Calculated properties

Task: estimate the ωB97M-V/SMD//B3LYP-D4 with no outer waters result for [MoCl(H2O)5]²⁺ in aqueous solution (octahedral, quartet).
Answer: Mo–Cl Wiberg BO 0.69, Mo–Ow Wiberg bond index (min) 0.31 and highest Wiberg bond index (WBI) between Mo and a coordinated water molecule 0.36